Within DFT (r2SCAN), LaFe2Al [R3m] is found to have a distance between nearest iron atoms of 2.43 angstrom, a first-neighbor distance r(Fe–Al) of 2.51 angstrom and a first-neighbor distance r(La–Al) of 3.09 angstrom.
orthorhombic YRh$_3$O$_6$ [Cmmm] was studied in DFT (r2SCAN), where its first-neighbor distance r(Rh–O) equals 1.95 angstrom and its first-neighbor distance r(Y–O) equals 2.25 angstrom.
Within DFT (r2SCAN), tetragonal Rb$_2$PtO$_2$ [I4/mmm] is found to have a first-neighbor distance r(Pt–O) of 1.84 angstrom and a first-neighbor distance r(Rb–O) of 2.86 angstrom.
BaCu2ZrS4 [I222] was studied in DFT (r2SCAN), where its first-neighbor distance r(Cu–S) equals 2.18 angstrom, its first-neighbor distance r(Zr–S) equals 2.43 angstrom and its first-neighbor distance r(Ba–S) equals 3.29 angstrom.
Zr4V3Mn5 [Amm2] was studied in DFT (r2SCAN), where its first-neighbor distance r(V–Mn) equals 2.52 angstrom, its first-neighbor distance r(Zr–Mn) equals 2.93 angstrom and its first-neighbor distance r(Zr–V) equals 2.97 angstrom.
rhombohedral K$_4$Sc$_3$GaO$_8$ [R$\bar{3}$m] was studied in DFT (r2SCAN), where its first-neighbor distance r(Ga–O) equals 2.08 angstrom, its first-neighbor distance r(Sc–O) equals 2.13 angstrom and its first-neighbor distance r(K–O) equals 2.67 angstrom.
Within DFT (r2SCAN), orthorhombic YAuOSe [Cmme] is found to have a first-neighbor distance r(Y–O) of 2.26 angstrom and a first-neighbor distance r(Au–Se) of 2.53 angstrom.
Within DFT (r2SCAN), tetragonal U$_2$Co$_2$In [P4/mbm] is found to have a first-neighbor distance r(U–Co) of 2.69 angstrom and a first-neighbor distance r(Co–In) of 2.88 angstrom.
Within r2SCAN+rVV10, rhombohedral PaOICl [R3m] is found to have a first-neighbor distance r(Pa–O) of 2.23 angstrom, a first-neighbor distance r(O–Cl) of 2.97 angstrom and a first-neighbor distance r(Pa–I) of 3.26 angstrom.
Within DFT (r2SCAN), rhombohedral Ba$_2$CaZn$_3$F$_{12}$ [R$\bar{3}$m] is found to have a first-neighbor distance r(Zn–F) of 1.99 angstrom, a first-neighbor distance r(Ca–F) of 2.45 angstrom and a first-neighbor distance r(Ba–F) of 2.53 angstrom.
cubic Ra$_2$OsO$_6$ [Fm$\bar{3}$m] was studied in DFT (r2SCAN), where its first-neighbor distance r(Os–O) equals 1.85 angstrom and its first-neighbor distance r(Ra–O) equals 2.98 angstrom.
Within DFT (r2SCAN), orthorhombic Li$_4$Ba$_2$SrP$_4$ [Immm] is found to have a distance between nearest phosphorus atoms of 2.28 angstrom, a distance between nearest lithium atoms of 2.66 angstrom, a first-neighbor distance r(Li–P) of 2.71 angstrom, a first-neighbor distance r(Sr–P) of 3.13 angstrom and a first-neighbor distance r(Li–Ba) of 3.16 angstrom.
triclinic Sn$_2$H$_3$CPO$_3$Cl$_2$ [P$\bar{1}$] was studied in r2SCAN+rVV10, where its first-neighbor distance r(H–C) equals 1.09 angstrom, its first-neighbor distance r(P–O) equals 1.53 angstrom, its first-neighbor distance r(Sn–O) equals 2.14 angstrom and its first-neighbor distance r(Sn–Cl) equals 2.53 angstrom.
Pd5Sn3 [Cmmm] was studied in DFT (r2SCAN), where its first-neighbor distance r(Pd–Sn) equals 2.63 angstrom.
Within DFT (r2SCAN), Zr3TiRh2 [P4mm] is found to have a first-neighbor distance r(Ti–Rh) of 2.72 angstrom and a first-neighbor distance r(Zr–Rh) of 2.83 angstrom.
Within DFT (r2SCAN), PuZrB₄ [P6/mmm] is found to have a distance between nearest boron atoms of 1.83 angstrom, a first-neighbor distance r(Zr–B) of 2.54 angstrom and a first-neighbor distance r(Pu–B) of 2.75 angstrom.
Within DFT (r2SCAN), orthorhombic CaPd$_2$Bi [Pmmn] is found to have a first-neighbor distance r(Pd–Bi) of 2.84 angstrom and a first-neighbor distance r(Ca–Pd) of 2.88 angstrom.
monoclinic C$_{10}$H$_4$Br$_2$N$_4$S$_4$ [P2$_1$/c] was studied in r2SCAN+rVV10, where its first-neighbor distance r(C–H) equals 1.08 angstrom, its first-neighbor distance r(C–N) equals 1.32 angstrom, its distance between nearest carbon atoms equals 1.37 angstrom, its first-neighbor distance r(N–S) equals 1.56 angstrom, its first-neighbor distance r(C–S) equals 1.72 angstrom and its first-neighbor distance r(C–Br) equals 1.87 angstrom.
Within DFT (r2SCAN), monoclinic Ba$_3$ZnGa$_3$ [C2/m] is found to have a first-neighbor distance r(Zn–Ga) of 2.56 angstrom, a distance between nearest gallium atoms of 2.74 angstrom, a first-neighbor distance r(Ba–Zn) of 3.41 angstrom and a first-neighbor distance r(Ba–Ga) of 3.43 angstrom.
Zr2Mn17 [Cm] was studied in DFT (r2SCAN), where its distance between nearest manganese atoms equals 2.45 angstrom and its first-neighbor distance r(Zr–Mn) equals 3.01 angstrom.
Within r2SCAN+U, triclinic ZnCo(HPO$_3$)$_2$·5H$_2$O [P$\bar{1}$] is found to have a first-neighbor distance r(H–O) of 0.97 angstrom, a first-neighbor distance r(H–P) of 1.41 angstrom, a first-neighbor distance r(P–O) of 1.50 angstrom, a first-neighbor distance r(Zn–O) of 1.95 angstrom and a first-neighbor distance r(Co–O) of 2.01 angstrom.
Within DFT (r2SCAN), tetragonal Ce$_4$PaP$_5$ [I4/m] is found to have a first-neighbor distance r(Pa–P) of 2.81 angstrom and a first-neighbor distance r(Ce–P) of 2.93 angstrom.
hexagonal tungsten ditelluride [P$\bar{6}$m2] was studied in r2SCAN+rVV10, where its first-neighbor distance r(W–Te) equals 2.72 angstrom.
PuBrF2 [Cmcm] was studied in r2SCAN+U, where its first-neighbor distance r(Pu–F) equals 2.41 angstrom and its first-neighbor distance r(Pu–Br) equals 3.01 angstrom.